With r²SCAN with spin–orbit coupling, we obtain for C16H8N2 [P-1] a r2SCAN+SOC band gap of 1.51 eV.

Calculations on trigonal Bi₂TeSeCl₂ [P3m1] with r²SCAN with spin–orbit coupling yield a r2SCAN+SOC band gap of 0.50 eV.

Calculations on orthorhombic NbO₅P [Pnma] with r²SCAN with spin–orbit coupling yield a r2SCAN+SOC band gap of 3.71 eV.

Calculations on orthorhombic AlNa₂KO₃ [Pnma] with r²SCAN with spin–orbit coupling yield a r2SCAN+SOC band gap of 3.90 eV.

With r²SCAN with spin–orbit coupling, we obtain for monoclinic PtLi₄SiO₆ [C2] a r2SCAN+SOC band gap of 2.93 eV.

With r²SCAN with spin–orbit coupling, we obtain for cubic Rh₄Cu₃YO₁₂ [Im-3] a r2SCAN+SOC band gap of 0.00 eV.

Calculations on monoclinic PbTlPO₄ [P2₁/m] with r²SCAN with spin–orbit coupling yield a r2SCAN+SOC band gap of 3.39 eV.

Calculations on monoclinic ZnCa₂SbAs [P2₁/m] with r²SCAN with spin–orbit coupling yield a r2SCAN+SOC band gap of 0.58 eV.

With r²SCAN with spin–orbit coupling, we obtain for Na3AlSe3 [P21/c] a r2SCAN+SOC band gap of 3.17 eV.

With r²SCAN with spin–orbit coupling, we obtain for cubic SnCeBa₂O₆ [Fm-3m] a r2SCAN+SOC band gap of 2.54 eV.

Calculations on triclinic C₂₀H₂₄Cl₄N₂O₄Pd [P-1] with r²SCAN with spin–orbit coupling yield a r2SCAN+SOC band gap of 2.04 eV.

Calculations on Ba3Sc2MoO9 [P-3m1] with r²SCAN with spin–orbit coupling yield a r2SCAN+SOC band gap of 2.23 eV.